First-principles data

| compound | symmetry | case | functional | remark | result |
|---|---|---|---|---|---|
| TlBaO6I | P312, #149 | neutral interstitial oxygen, 27-site supercell | vdW-DF3-opt2 | - | theoretical largest spacing between adjacent energy levels near the Fermi level 0.832 eV; theoretical E_gap (HOMO-LUMO) 0.832 eV |
| TiHfBr6 | P-31m, #162 | neutral hydrogen in an interstitial position, relative to the pure elements, supercell of 24 atoms | LDA | doubtful: it includes the strain energy of another functional's geometry | E_f 0.3 eV |
| Sc4RhInGa2 | R-3m | (10-10) surface, 4.1 Å film | HSE12s | - | DOS near E_F (about ±0.2 eV) 0.768 states/eV per atom |
| HfSe | P63/mmc, #194 | neutral missing selenium atom, 36-site supercell | HISS | - | DOS near E_F (about ±0.4 eV) 0.263 states/eV per atom |
| SnMnSe4 | C2/m, #12 | nanosheet, layer count 1 | v2-sregTM | - | DOS near E_F (about ±0.2 eV) 0.180 states/eV per atom; spin polarisation near the Fermi level 7.67 %; largest on-site spin moment 3.063 Bohr magnetons |
| NiCu2Al | I4/mmm | Ge substituting for Al, 11.1% Ge | PBEsol | - | DOS near E_F (about ±0.4 eV) 0.432 states/eV per atom |
| LiYPtGe | F-43m | - | HSE06 | - | cell volume per atom 17 Å³/atom |
| Ti6CSb2 | Fm-3m, #225 | - | PET-OMat-S (machine-learned potential) | - | C44 72.48 GPa; Voigt-Reuss-Hill Poisson ratio ν_VRH 0.371 |
| Co3PtNi2 | P3m1 | (11-20) surface, 7.7 Å film | r2SCAN | - | mean nearest-neighbour (NN) spacing 2.376 Å; geometric slab thickness excluding atomic radii 6.933 Å; shortest nearest-neighbor distance 2.289 Å |
| (001)-oriented Al4CoY2Ge2 surface | I4/mmm, #139 | 9.7 Å thick film | HSE06 | - | theoretical band gap E_g 0.0 eV |
| (100)-oriented AgNiLaSi2 surface | P4/nmm, #129 | 8.3 Å thick film | r2SCAN | - | mean nearest-neighbour (NN) spacing 2.520 Å; geometric slab thickness excluding atomic radii 6.383 Å; shortest nearest-neighbor distance 2.258 Å |
| (100)-oriented NiCoCaGe2 surface | I-4m2, #119 | 7.9 Å thick film | optB88-vdW | - | magnetic moment 0.1 μB per atom |
| SiBiTe3 | - | nanosheet | r2SCAN | - | ionization potential 5.5 eV |
| NiMnSrGe2 | I-4m2, #119 | neutral interstitial strontium, 25-site supercell | optPBE-vdW | - | DOS near E_F (about ±0.4 eV) 0.602 states/eV per atom; spin polarisation near the Fermi level -15.83 %; net spin magnetization integrated over the cell 13.79 Bohr magnetons; largest on-site spin moment 2.904 Bohr magnetons |
| ZnRu2YLa | Cm, #8 | - | r2SCAN | - | length of lattice vector a 9.421 Å; length of lattice vector b 5.695 Å; length of lattice vector c 4.334 Å |
| (11-20)-oriented NiSrSi2 surface | R3m, #160 | 7.8 Å thick film | mBEEF | - | electron work function 3.4 eV |
| BiInTe2 | R3m, #160 | - | PBEsol | - | cell volume per atom 33 Å³/atom |
| La4PSbAs2 | Cmmm, #65 | - | PBEsol | - | E_form -1.5 eV per atom |
| TlCo2Se2 | I4/mmm, #139 | - | PBEsol+SOC | - | magnetic moment 0.3 μB per atom |
| Au2Mn | Pnma, #62 | substitutional molybdenum impurity at the manganese site, site fraction 1/8 | AM05 | doubtful: it includes the strain energy of another functional's geometry | substitution energy E_sub 1.0 eV |
| cadmium dibromide (CdBr2) | R-3m, #166 | nanosheet, 4-layer-thick film | MVS | - | m_e* 0.34 m0 |
| VWO4 | Pbcn, #60 | - | r2SCAN | not the ground state | E_form -2.4 eV per atom |
| BiBaLiI3Cl3 | P1, #1 | - | r2SCAN | - | G_VRH 7.17 GPa; E_Hill 19.28 GPa; highest zone-center phonon frequency of the computed cell 265.6 cm⁻¹; Voigt-Reuss-Hill Poisson ratio ν_VRH 0.344; longitudinal sound speed in the polycrystalline material 2.637 km s⁻¹; polycrystalline transverse sound velocity 1.285 km s⁻¹ |
| BaAgZn2 | R3m | (11-20) surface, 4.5 Å film | LDA | - | electron work function 3.1 eV |